{"formula": "densified a-SiO₂", "case": "reaction Si-O + H2O → Si-OH + H-O of one molecule with one Si-O bond, single typical site: bond length 1.62 Å, Si under attack with 4 O neighbors, departing O with 2 Si neighbors and a bond angle of 137°", "xc": "r²SCAN+rVV10", "remark": "barely checked against measurements; the glass is a bond-switching model; probably about 0.2 eV too low, to judge by coupled cluster on molecules; the attacked bond doesn't fully break", "transition-state energy relative to the gas-phase molecule and pristine glass [eV]": 1.54}
{"formula": "OH-terminated amorphous Al₂O₃ (7.2 OH nm⁻²)", "case": "reaction O-H* + AlMe2(OiPr) → O-AlMe(OiPr)* + CH4 (AlMe2(OiPr) = isopropoxodimethylaluminium) at a full inhibitor layer of (dimethylamino)trimethylsilane (bound by SiMe3(NMe2) + H* → SiC3H9* + C2H7N; 2.7 per nm²), cell footprint 1.11 nm²", "xc": "r²SCAN+rVV10", "remark": "not checked against measurements; one patch of a glass that a learned potential made; the slab has a lower form", "ΔETS (vs. separated reactants) [eV]": -0.11, "ETS − EIS, with the adsorbed state as initial state (IS) [eV]": 1.21, "increase in TS energy caused by the inhibitor, relative to the uninhibited surface, each at its best site [eV]": 1.79, "ΔE, separated reactants → adsorbed products [eV]": -2.28, "E(separated products) − E(separated reactants) [eV]": -2.13}
{"formula": "OH-terminated amorphous InGaZnO₄ (6.9 OH nm⁻²)", "case": "reaction Ru(tmm)(CO)3 → Ru(tmm)(CO)2* + CO (Ru(tmm)(CO)3 = tricarbonyl(trimethylenemethane)ruthenium) at a full inhibitor layer of butanethiol (bound by BuSH + OH* → C4H9S* + H2O; 5.2 per nm²), cell footprint 1.16 nm²", "xc": "optB88-vdW//r²SCAN+rVV10", "remark": "not checked against measurements; from a constrained structure, not a true saddle; one patch of a glass that a learned potential made; the slab has a lower form", "ΔETS (vs. separated reactants) [eV]": 5.29, "ETS − EIS, with the adsorbed state as initial state (IS) [eV]": 6.03, "increase in TS energy caused by the inhibitor, relative to the uninhibited surface, each at its best site [eV]": 4.72}
{"formula": "clean Mo(110) surface", "case": "reaction HfCl4 → HfCl3* + Cl* at a full inhibitor layer of butanal (bound by butanal → C4H7O* + ½ H2; 5.9 per nm²), cell footprint 1.54 nm²", "xc": "optB88-vdW//r²SCAN+rVV10", "remark": "not checked against measurements; includes a rearrangement of the surface; the top may be a constrained point on the way into the layer", "ΔETS (vs. separated reactants) [eV]": 0.38, "increase in TS energy caused by the inhibitor, relative to the uninhibited surface, each at its best site [eV]": 3.14}
{"formula": "clean W(110) surface", "case": "reaction [S]* + Ta(NMe2)5 → NMe2* + [S]Ta(NMe2)4* (Ta(NMe2)5 = pentakis(dimethylamido)tantalum) at a full inhibitor layer of butanethiol (bound by BuSH → C4H9* + S* + ½ H2; 2.7 per nm²), less one molecule per cell,, cell footprint 1.48 nm²", "xc": "rev-vdW-DF2//r²SCAN+rVV10", "remark": "not checked against measurements; from a constrained structure, not a true saddle", "ΔETS (vs. separated reactants) [eV]": 0.02, "ETS − EIS, with the adsorbed state as initial state (IS) [eV]": 1.11}
{"formula": "glassy Hf₂Si₂O₅N₂", "case": "reaction Hf-N + H2O → Hf-OH + H-N of one molecule with one Hf-N bond, one typical 2.08 Å bond, attacked Hf coordination: 5 O + 2 N, leaving N coordination: 1 Si + 2 Hf, angles to the bond at that N: 106°, 122°", "xc": "PBE0-D3(BJ) on r²SCAN+rVV10 geometries", "remark": "barely checked against measurements; a learned potential made the glass; other bonds change too; probably about 0.2 eV too low, to judge by coupled cluster on molecules; the search is unsure in glasses with a metal; the attacked bond doesn't fully break", "transition-state energy relative to the gas-phase molecule and pristine glass [eV]": 0.90}
{"formula": "OH-terminated amorphous HfO₂ (6.7 OH nm⁻²)", "case": "reaction [C5H13O2Si]* + Hf(NEtMe)4 → NEtMe* + [C5H13O2Si]Hf(NEtMe)3* (Hf(NEtMe)4 = tetrakis(ethylmethylamido)hafnium) at a full inhibitor layer of trimethoxy(propyl)silane (bound by Si(nPr)(OMe)3 + H* → SiC5H13O2* + CH4O; 2.5 per nm²), cell footprint 1.19 nm²", "xc": "rev-vdW-DF2//r²SCAN+rVV10", "remark": "not checked against measurements; from a constrained structure, not a true saddle; one patch of a glass that a learned potential made", "ΔETS (vs. separated reactants) [eV]": 2.18, "ETS − EIS, with the adsorbed state as initial state (IS) [eV]": 2.86}
{"formula": "amorphous Si3N4 with 4.3 NH2 and 4.3 NH per nm², carrying the product of Mo(C6H6)2 → Mo(C6H6)* + C6H6", "case": "reaction Mo(C6H6)* + H2 → MoH(C6H6·H)*, cell footprint 1.16 nm²", "xc": "optB88-vdW//r²SCAN+rVV10", "remark": "not checked against measurements; a lower path may exist; its edge-sharing tetrahedra may be unusually reactive; one patch of a glass that a learned potential made; the precursor's own reaction is doubtful; the slab has a lower form", "ΔETS (vs. separated reactants) [eV]": 0.76}
{"formula": "bare Cu(111)", "case": "reaction C2H5O* + H2O → EtOH + OH* at a full inhibitor layer of ethanol (bound by EtOH → C2H5O* + ½ H2; 4.7 per nm²), 1.48 nm² cell", "xc": "r²SCAN+rVV10", "remark": "this method missed its lab check on layers' densities and losses", "ΔETS (vs. separated reactants) [eV]": -0.16, "ΔE, separated reactants → adsorbed products [eV]": -0.29, "E(separated products) − E(separated reactants) [eV]": 0.48, "energy of desorption of the volatile product [eV]": 0.78}
{"formula": "bare Ru(0001)", "case": "reaction HfCl4 → HfCl3* + Cl* at a full inhibitor layer of trimethoxy(propyl)silane (bound by Si(nPr)(OMe)3 → SiC6H15O3* + ½ H2; 1.9 per nm²), 1.57 nm² cell", "xc": "optB88-vdW//r²SCAN+rVV10", "remark": "not checked against measurements; from a constrained structure, not a true saddle; the inhibitors move aside, over an unknown barrier; the top may be a constrained point on the way into the layer", "ΔETS (vs. separated reactants) [eV]": -0.10, "increase in TS energy caused by the inhibitor, relative to the uninhibited surface, each at its best site [eV]": 2.15}
{"formula": "glassy TiO₂", "case": "reaction Ti-O + H2O → Ti-OH + H-O of one molecule with one Ti-O bond, one scissile bond of 1.92 Å selected for a low-lying transition state, with 5 O around the target Ti and 3 Ti around the leaving O, whose other bonds are at 105° and 114° to it", "xc": "r²SCAN on r²SCAN+rVV10 geometries", "remark": "barely checked against measurements; a learned potential made the glass; other bonds change too; probably about 0.2 eV too low, to judge by coupled cluster on molecules; the search is unsure in glasses with a metal; the attacked bond doesn't fully break", "transition-state energy relative to the gas-phase molecule and pristine glass [eV]": -0.17, "E_act with respect to the molecule's most favorable state next to the bond [eV]": 0.58}
{"formula": "clean Co(0001) surface", "case": "reaction Hf(NMe2)4 → C8H23HfN4* + H* (by C-H scission; Hf(NMe2)4 = tetrakis(dimethylamido)hafnium) at a full inhibitor layer of aniline (bound by aniline → C6H6N* + ½ H2; 2.0 per nm²), cell footprint 1.47 nm²", "xc": "r²SCAN+rVV10", "remark": "not checked against measurements; an unconfirmed saddle; the inhibitors move aside, over an unknown barrier", "ΔETS (vs. separated reactants) [eV]": -0.31, "ETS − EIS, with the adsorbed state as initial state (IS) [eV]": 0.56}
{"formula": "amorphous SiO₂ (OH/Si = 1/6, modeled as Si₃₆O₇₅H₆)", "case": "reaction Si-OH + NH3 → Si-NH2 + H2O of one molecule with one Si-OH bond, at a representative 1.61 Å Si–O bond, with the attacked Si coordinated by 4 O, and the leaving O by 1 H and 1 Si at 123° to that bond", "xc": "r²SCAN on r²SCAN+rVV10 geometries", "remark": "barely checked against measurements; the glass is a bond-switching model; probably about 0.2 eV too low, to judge by coupled cluster on molecules", "transition-state energy relative to the gas-phase molecule and pristine glass [eV]": 1.42, "E_act with respect to the molecule's most favorable state next to the bond [eV]": 1.77}
{"formula": "bare TiN(100)", "case": "reaction MoCl5 → MoCl4* + Cl* at a full inhibitor layer of benzotriazole (bound by benzotriazole → C6H4N3* + ½ H2; 5.0 per nm²), 1.78 nm² cell", "xc": "optB88-vdW//r²SCAN+rVV10", "remark": "not checked against measurements; from a constrained structure, not a true saddle", "ΔETS (vs. separated reactants) [eV]": 3.67, "increase in TS energy caused by the inhibitor, relative to the uninhibited surface, each at its best site [eV]": 8.74}
{"formula": "a-SiCN:H with 39 at.% H (modeled as Si₃₆N₂₂C₂₈H₅₄)", "case": "reaction Si-CH3 + HBr → Si-Br + CH4 of one molecule with one Si-CH3 bond, attack on Si bonded to 1 N and 3 C, cleaving one 1.88 Å bond to C that carries 3 H and 1 Si, at 106°, 112° and 116° to that bond, site chosen for low TS energy", "xc": "rev-vdW-DF2 on r²SCAN+rVV10 geometries", "remark": "barely checked against measurements; the glass is a bond-switching model; probably about 0.2 eV too low, to judge by coupled cluster on molecules", "transition-state energy relative to the gas-phase molecule and pristine glass [eV]": 0.61, "E_act with respect to the molecule's most favorable state next to the bond [eV]": 0.52}
{"formula": "amorphous Na2Si2O5", "case": "reaction Si-O + H2O → Si-OH + H-O of one molecule with one Si-O bond, at one 1.57 Å bond picked for a low transition state, with the attacked Si bonded to 4 O, and the leaving O to 1 Si and 3 Na at angles of 92°, 100° and 147° to the bond", "xc": "rev-vdW-DF2 on r²SCAN+rVV10 geometries", "remark": "barely checked against measurements; a learned potential made the glass; other bonds change too; probably about 0.2 eV too low, to judge by coupled cluster on molecules; the search is unsure in glasses with a metal; the attacked bond doesn't fully break", "transition-state energy relative to the gas-phase molecule and pristine glass [eV]": 0.13}
{"formula": "glassy Si₂N₂O", "case": "reaction Si-O + HBr → Si-Br + H-O of one molecule with one Si-O bond, at a typical Si–O–Si linkage of 135°, breaking bond 1.63 Å, target Si bonded to 2 O and 2 N, leaving O to 2 Si", "xc": "r²SCAN on r²SCAN+rVV10 geometries", "remark": "barely checked against measurements; a learned potential made the glass; probably about 0.2 eV too low, to judge by coupled cluster on molecules; the highest of 2 saddles", "transition-state energy relative to the gas-phase molecule and pristine glass [eV]": 4.05, "E_act with respect to the molecule's most favorable state next to the bond [eV]": 0.32}
{"formula": "glassy Sc₂O₃", "case": "reaction Sc-O + H2O → Sc-OH + H-O of one molecule with one Sc-O bond, one scissile bond of 2.02 Å selected for a low-lying transition state, with 6 O around the target Sc and 3 Sc around the leaving O, whose other bonds are at 98° and 123° to it", "xc": "r²SCAN on r²SCAN+rVV10 geometries", "remark": "barely checked against measurements; a learned potential made the glass; other bonds change too; probably about 0.2 eV too low, to judge by coupled cluster on molecules; the search is unsure in glasses with a metal; the attacked bond doesn't fully break", "transition-state energy relative to the gas-phase molecule and pristine glass [eV]": 0.13, "E_act with respect to the molecule's most favorable state next to the bond [eV]": 0.05}
{"formula": "bare C54-TiSi₂(001) slab", "case": "reaction RuO4 → Ru* + O* + O* + O* + O* (in which further bonds part too), cell footprint 1.57 nm²", "xc": "rev-vdW-DF2//r²SCAN+rVV10", "remark": "r2SCAN+rVV10 missed its lab check on barriers; a higher saddle may lie on the way; a lower path may exist; other bonds change too; the slab has a lower form", "ΔETS (vs. separated reactants) [eV]": -9.94, "maximum barrier from a local minimum on the reaction path [eV]": 0.04}
{"formula": "organosilicate glass (SiCOH) with two methyl groups to three Si (modelled as Si27C18O45H54)", "case": "reaction Si-CH3 + CH3OH → Si-OCH3 + CH4 of one molecule with one Si-CH3 bond, at one 1.83 Å bond picked as typical, with the attacked Si bonded to 3 O and 1 C, and the leaving C to 3 H and 1 Si at angles of 108°, 111° and 113° to the bond", "xc": "PBE0-D3(BJ) on r²SCAN+rVV10 geometries", "remark": "barely checked against measurements; the glass is a bond-switching model; probably about 0.2 eV too low, to judge by coupled cluster on molecules", "transition-state energy relative to the gas-phase molecule and pristine glass [eV]": 1.90, "E_act with respect to the molecule's most favorable state next to the bond [eV]": 1.88}
{"formula": "amorphous SiBCN with 8% H (modelled as Si28B24N54C8H10)", "case": "reaction B-C + H2 → B-H + H-C of one molecule with one B-C bond, at one 1.61 Å bond picked as typical, with the attacked B bonded to 2 N and 1 C, and the leaving C to 1 B and 3 Si at angles of 102°, 110° and 132° to the bond", "xc": "PBE0-D3(BJ) on r²SCAN+rVV10 geometries", "remark": "barely checked against measurements; the glass is a bond-switching model; other bonds change too; this glass's gap and easiest reactions may be those of defects; probably about 0.2 eV too low, to judge by coupled cluster on molecules", "transition-state energy relative to the gas-phase molecule and pristine glass [eV]": 2.05, "E_act with respect to the molecule's most favorable state next to the bond [eV]": 2.23}
{"formula": "glassy CaMgSi₂O₆", "case": "reaction Mg-O + H2O → Mg-OH + H-O of one molecule with one Mg-O bond, at one 1.97 Å bond picked as typical, with the attacked Mg bonded to 6 O, and the leaving O to 1 Si, 1 Mg and 1 Ca at angles of 101° and 129° to the bond", "xc": "r²SCAN+rVV10", "remark": "barely checked against measurements; a learned potential made the glass; other bonds change too; probably about 0.2 eV too low, to judge by coupled cluster on molecules; the search is unsure in glasses with a metal; the attacked bond doesn't fully break", "transition-state energy relative to the gas-phase molecule and pristine glass [eV]": 0.26}